First-principles data

HSE06 + transition-state theory with a kT/h prefactor predicts that a regular O atom near the interface of Al2O3 on cation-terminated In0.5Ga0.5As(001) (1.0 Å into the amorphous Al2O3 from interface 1, the upper cation-terminated (001) face of In0.5Ga0.5As against Al2O3, total charge +1, reaction: H in a bond of the channel → H on the interface's O) (remark: one path at one site in one model; not checked against measurements) has a log10(k$_{f}$/s⁻¹) with zero-point energy correction at 125 °C of 9.2, a log10(k$_{f}$/s⁻¹) with zero-point energy correction at 400 °C of 10.9, a decadic logarithm of the ZPVE-corrected rate constant of the reverse reaction in s⁻¹ at 125 °C of -3.7 and a decadic logarithm of the ZPVE-corrected rate constant of the reverse reaction in s⁻¹ at 400 °C of 3.3.
DFT-HSE06 gives near-interfacial O_i defect in an a-Al$_{2}$O$_{3}$/a-InGa$_{3}$Zn$_{2}$O$_{8}$ stack (interface 1, 2.2 Å into a-InGa$_{3}$Zn$_{2}$O$_{8}$, bonds to 1 Al + 1 In + 1 Zn (q = +2) and to 2 Al + 1 Ga + 1 Zn (q = -2)) (remark: one site in one model; the defect moves or rebonds away from this site; this method missed its lab check) an isotropic HFCC (17O) of the atom with the largest spin population, charge state +1 of -48.3 MHz.
HSE06 ΔSCF on r2SCAN+rVV10 geometries gives a C atom (in C6H16HfN2; bonded to 2 H, N and C; one of 2 alike) of the adsorbed product of the step O-H* + O-Hf(NEtMe)3* → (O)2Hf(NEtMe)2* + HNEtMe (earlier: Hf(NEtMe)4 binds at O-H and loses NEtMe as HNEtMe) on amorphous Ta$_{2}$O$_{5}$ with a surface OH density of 4.7 nm⁻² (θ = 0.79 nm⁻²) (remark: its lab check passed, but had no case like this; one small patch, and a learned potential made the glass; the surface is metastable, as it has a lower form; the product may have lower forms) a C 1s BE (vs. E$_{vac}$ of the adsorbate-free surface, one-point calibration to experiment) of 290.41 eV.
HSE06-D3(BJ)//r2SCAN+rVV10 gives the reaction Ga* + CO(g) → Ga(CO)* at a top Ga atom (originally bonded to 5 F) on fivefold site of GaF$_{3}$(01$\bar{1}$2) (A = 2.01 nm² per surface cell) (remark: not checked against measurements) a reaction energy of the ligand's uptake of -0.84 eV.
PBEsol on HSE06 geometries predicts that a substitutional Mn impurity at the Ga site adjacent to the N vacancy in GaN (charge -1, spin 2, about C1 symmetry, nucleus: Mn with 3 N at 2.10 to 2.14 Å, part of the defect and with the most spin) (remark: transition-metal guests' couplings missed their lab check; may be spin-contaminated; the orbital term is left out, and may be large) has an A$_{iso}$(⁵⁵Mn) of -88.2 MHz and an A$_{aniso}$(⁵⁵Mn) (A∥ = A$_{iso}$ + 2A_aniso) of 16.3 MHz.
r2SCAN+rVV10 gives the reaction O-ZnCl* + H → O-Zn* + HCl (ligand's removal by a hydrogen atom; following O-H* + ZnCl2 → O-ZnCl* + HCl; the grafted Zn is bonded to one O and one OH of the surface) on hydroxylated (101) surface of α-cristobalite SiO$_{2}$, 4.9 OH nm⁻², all single silanols (lateral cell area of 1.63 nm²) a ΔZPE‡ (transition state minus adsorbed state) of 0.05 eV, a ΔZPE of the transition state relative to the separated reactants of 0.06 eV, a ΔZPE_ads before reaction of 0.01 eV and a zero-point vibrational contribution to the energy of reaction, from isolated reactants to isolated products of 0.13 eV.
RPBE//r2SCAN+rVV10 gives the reaction O-H* + RuCp2 → O-Ru(C5H5)* + CpH (first ligand exchange) on hydroxylated monoclinic HfO$_{2}$($\bar{1}$11) with 2.3 terminal and 2.3 bridging OH/nm² (lateral cell area of 1.31 nm²) (remark: r2SCAN+rVV10 missed its lab check on barriers; the path ends above the lowest product, and the step's own rise may be far lower; the reference surface relaxed to a lower form) an overall barrier height, largest energy difference between any state and a later, higher one, counting desorption of 2.36 eV.
r2SCAN with a full core hole predicts that an O atom (neighbours Ga at 1.86 Å (which has 4 O), Ga at 1.89 Å (4 O), Ga at 1.98 Å (4 O); 1.81 Å from the defect) at an O vacancy (charge +2; the missing O was bonded to 3 Ga; nearest metals Ga at 1.8 Å, Ga at 2.4 Å, Ga at 2.6 Å, Ga at 2.9 Å and Ga at 3.3 Å) in amorphous ternary oxide containing gallium and zinc in a mole ratio of 5 to 1 (broadening = 1 eV, energy calibrated to expt. ZnO peak) (remark: such values missed their lab check; a learned potential made the glass; includes a lasting rearrangement of the glass) has a leading-edge position of the O K-edge XAS at σ$_{abs}$ = 0.25 Mb of 532.84 eV, an O K-edge XAS centroid (528–548 eV) of 538.68 eV, a position of the 1st of 2 absorption peaks at the O K edge of 534.1 eV and an O K-edge photoabsorption peak location (no. 2 of 2) of 544.6 eV.